Calculated properties

Within scalar-relativistic r2SCAN, an isolated Ga⁰–Os⁰ atom pair (lowest electronic state found) is found to have an ε_HOMO(R = 1.4 Å) of -4.48 eV, an ε_HOMO(R = 1.5 Å) of -4.71 eV, an ε_HOMO(R = 1.6 Å) of -4.62 eV, an ε_HOMO(R = 1.8 Å) of -4.12 eV, an ε_HOMO(R = 2 Å) of -4.44 eV and an ε_HOMO(R = 2.2 Å) of -4.69 eV.
Within scalar-relativistic r2SCAN, an isolated pair of neutral Si and As atoms (lowest electronic state found) is found to have an ε_HOMO(R = 1.1 Å) of -4.10 eV, an ε_HOMO(R = 1.2 Å) of -4.61 eV, an ε_HOMO(R = 1.3 Å) of -5.14 eV, an ε_HOMO(R = 1.4 Å) of -5.64 eV, an ε_HOMO(R = 1.5 Å) of -6.05 eV and an ε_HOMO(R = 1.6 Å) of -6.37 eV.
an isolated Mn⁰–W⁰ atom pair (lowest electronic state found) was studied in scalar-relativistic r2SCAN, where its ε_HOMO(R = 0.7 Å) equals -3.67 eV, its ε_HOMO(R = 0.8 Å) equals -3.45 eV, its ε_HOMO(R = 0.9 Å) equals -3.39 eV, its ε_HOMO(R = 1 Å) equals -3.40 eV, its ε_HOMO(R = 1.1 Å) equals -3.37 eV and its ε_HOMO(R = 1.2 Å) equals -3.28 eV.
an isolated pair of neutral Be and Cd atoms (lowest electronic state found) was studied in scalar-relativistic r2SCAN, where its ε_HOMO(R = 0.125 Å) equals -5.98 eV, its ε_HOMO(R = 0.15 Å) equals -6.00 eV, its ε_HOMO(R = 0.2 Å) equals -6.17 eV, its ε_HOMO(R = 0.25 Å) equals -5.13 eV, its ε_HOMO(R = 0.3 Å) equals -5.04 eV and its ε_HOMO(R = 0.35 Å) equals -5.15 eV.
an isolated pair of neutral Te atoms (lowest electronic state found) was studied in scalar-relativistic r2SCAN, where its ε_HOMO(R = 0.35 Å) equals -1.97 eV, its ε_HOMO(R = 0.4 Å) equals -2.01 eV, its ε_HOMO(R = 0.45 Å) equals -5.07 eV, its ε_HOMO(R = 0.5 Å) equals -6.14 eV, its ε_HOMO(R = 0.6 Å) equals -4.75 eV and its ε_HOMO(R = 0.7 Å) equals -4.28 eV.
Within scalar-relativistic r2SCAN, an isolated Cu⁰–Ag⁰ atom pair (lowest electronic state found) is found to have an ε_HOMO(R = 0.7 Å) of -5.10 eV, an ε_HOMO(R = 0.8 Å) of -5.02 eV, an ε_HOMO(R = 0.9 Å) of -4.79 eV, an ε_HOMO(R = 1 Å) of -4.51 eV, an ε_HOMO(R = 1.1 Å) of -4.39 eV and an ε_HOMO(R = 1.2 Å) of -4.16 eV.
Within scalar-relativistic r2SCAN, an isolated Ag⁰–In⁰ atom pair (lowest electronic state found) is found to have an ε_HOMO(R = 0.35 Å) of -5.37 eV, an ε_HOMO(R = 0.4 Å) of -4.00 eV, an ε_HOMO(R = 0.45 Å) of -3.88 eV, an ε_HOMO(R = 0.5 Å) of -5.19 eV, an ε_HOMO(R = 0.6 Å) of -4.65 eV and an ε_HOMO(R = 0.7 Å) of -3.35 eV.
Within scalar-relativistic r2SCAN, an isolated Ag⁰–Os⁰ atom pair (lowest electronic state found) is found to have an ε_HOMO(R = 1.5 Å) of -4.71 eV, an ε_HOMO(R = 1.6 Å) of -4.39 eV, an ε_HOMO(R = 1.8 Å) of -3.92 eV, an ε_HOMO(R = 2 Å) of -4.00 eV, an ε_HOMO(R = 2.2 Å) of -3.98 eV and an ε_HOMO(R = 2.4 Å) of -3.97 eV.
Within scalar-relativistic r2SCAN, an isolated Mo⁰–Pb⁰ atom pair (lowest electronic state found) is found to have an ε_HOMO(R = 1.5 Å) of -3.67 eV, an ε_HOMO(R = 1.6 Å) of -3.82 eV, an ε_HOMO(R = 1.8 Å) of -4.38 eV, an ε_HOMO(R = 2 Å) of -4.76 eV, an ε_HOMO(R = 2.2 Å) of -4.49 eV and an ε_HOMO(R = 2.4 Å) of -4.30 eV.
an isolated pair of neutral Kr and Sr atoms (lowest electronic state found) was studied in scalar-relativistic r2SCAN, where its ε_HOMO(R = 2.2 Å) equals -3.06 eV, its ε_HOMO(R = 2.4 Å) equals -3.08 eV, its ε_HOMO(R = 2.6 Å) equals -3.11 eV, its ε_HOMO(R = 2.8 Å) equals -3.15 eV, its ε_HOMO(R = 3 Å) equals -3.20 eV and its ε_HOMO(R = 3.25 Å) equals -3.28 eV.
an isolated Ba⁰–Pb⁰ atom pair (lowest electronic state found) was studied in scalar-relativistic r2SCAN, where its ε_HOMO(R = 1.5 Å) equals -3.65 eV, its ε_HOMO(R = 1.6 Å) equals -3.57 eV, its ε_HOMO(R = 1.8 Å) equals -3.40 eV, its ε_HOMO(R = 2 Å) equals -3.23 eV, its ε_HOMO(R = 2.2 Å) equals -3.06 eV and its ε_HOMO(R = 2.4 Å) equals -2.91 eV.
Within scalar-relativistic r2SCAN, an isolated Ne⁰–Y⁰ atom pair (lowest electronic state found) is found to have an ε_HOMO(R = 0.2 Å) of -4.68 eV, an ε_HOMO(R = 0.25 Å) of -3.90 eV, an ε_HOMO(R = 0.3 Å) of -5.14 eV, an ε_HOMO(R = 0.35 Å) of -4.89 eV, an ε_HOMO(R = 0.4 Å) of -4.65 eV and an ε_HOMO(R = 0.45 Å) of -4.43 eV.
Within scalar-relativistic r2SCAN, an isolated Fe⁰–Tc⁰ atom pair (lowest electronic state found) is found to have an ε_HOMO(R = 0.25 Å) of -3.27 eV, an ε_HOMO(R = 0.3 Å) of -4.37 eV, an ε_HOMO(R = 0.35 Å) of -3.97 eV, an ε_HOMO(R = 0.4 Å) of -3.52 eV, an ε_HOMO(R = 0.45 Å) of -3.62 eV and an ε_HOMO(R = 0.5 Å) of -3.76 eV.
Within scalar-relativistic r2SCAN, an isolated pair of neutral Mg and Co atoms (lowest electronic state found) is found to have an ε_HOMO(R = 0.15 Å) of -2.56 eV, an ε_HOMO(R = 0.2 Å) of -2.80 eV, an ε_HOMO(R = 0.25 Å) of -2.65 eV, an ε_HOMO(R = 0.3 Å) of -5.90 eV, an ε_HOMO(R = 0.35 Å) of -5.58 eV and an ε_HOMO(R = 0.4 Å) of -5.21 eV.
Within scalar-relativistic r2SCAN, an isolated Ga⁰–Rh⁰ atom pair (lowest electronic state found) is found to have an ε_HOMO(R = 0.7 Å) of -4.70 eV, an ε_HOMO(R = 0.8 Å) of -4.64 eV, an ε_HOMO(R = 0.9 Å) of -4.49 eV, an ε_HOMO(R = 1 Å) of -4.36 eV, an ε_HOMO(R = 1.1 Å) of -4.16 eV and an ε_HOMO(R = 1.2 Å) of -3.81 eV.
an isolated H⁰–Cs⁰ atom pair (lowest electronic state found) was studied in scalar-relativistic r2SCAN, where its ε_HOMO(R = 2 Å) equals -3.16 eV.